zincite (zinc oxide), Zn vacancy defect next to a Cu substitutional on Zn, charge -2, spin 1/2, about Cs symmetry | HSE06 | total spin-up minus spin-down population of the Cu atoms 0.76 electrons | total spin-up minus spin-down population of the O atoms 0.23 electrons | total spin-up minus spin-down population of the Zn atoms 0.01 electrons
ordered Hf0.5Zr0.5O2 (Pc, no. 7), Cu substitutional on Hf, polar orthorhombic phase, Hf and Zr in alternate (001) planes, charge +1, spin 2, about C1 symmetry | r²SCAN on HSE06 geometries (remark: this charge is never the stable one; a lower, rearranged state exists) | total spin-up minus spin-down population of the Cu atoms 0.97 electrons | total spin-up minus spin-down population of the Hf atoms -0.03 electrons | total spin-up minus spin-down population of the O atoms 3.09 electrons | total spin-up minus spin-down population of the Zr atoms -0.03 electrons
baddeleyite-type hafnium oxide, Cu substitutional on Hf, charge -1, spin 1, about C1 symmetry | PBEsol on HSE06 geometries (remark: the ground state is unsure) | total spin-up minus spin-down population of the Cu atoms 0.89 electrons | total spin-up minus spin-down population of the Hf atoms 0.02 electrons | total spin-up minus spin-down population of the O atoms 1.09 electrons
bixbyite indium oxide (Ia-3, no. 206), Cu substitutional on In, charge +1, spin 3/2, on the In site with 6 O at a mean 2.18 Å, about C1 symmetry | DD-PBE0 on HSE06 geometries (remark: the ground state is unsure) | total spin-up minus spin-down population of the Cu atoms 1.02 electrons | total spin-up minus spin-down population of the In atoms -0.03 electrons | total spin-up minus spin-down population of the O atoms 2.02 electrons